| Compound | Symmetry | Theory | Result |
|---|---|---|---|
| InAu6Sc | C2/m, #12 | r2SCAN | optical absorption per unit volume of a small spherical particle in water between 400 and 700 nm 15 μm²/μm³; optical absorption per unit volume of a small spherical particle in water between 700 and 1350 nm 3.4 μm²/μm³ |
| AlYGe2 | I4/mmm, #139 | r2SCAN | product of resistivity and electron mean free path along the least favourable axis 47.8 ×10⁻¹⁶ Ω m² |